First-principles data

Cd5HgZn2Te8 in P3m1 | DFT-PBEsol | heat of formation -0.34 eV/atom
pyrite-type GeN2 in Pa-3, +1% biaxial strain in the (001) plane | DFT (r2SCAN) | min. optical phonon freq. at Γ (imag. as negative) 220.6 cm^-1 | one-third of the trace of the high-frequency dielectric tensor 6.843 | zero-frequency electronic refractive index (directional average) 2.616
GaAl3P3Sb in Cm, -3% uniaxial strain along [010] | PET-OMat-S (machine-learned potential) | min. optical phonon freq. at Γ (imag. as negative) 57.10 cm^-1
AuAg2Ti in Fmmm | hybrid DFT (HSE06) | density of states within about 0.4 eV of the Fermi energy 0.392 states/eV per atom | spin polarization around the Fermi energy 18.02 % | largest single-site spin moment (m_max) 1.429 μB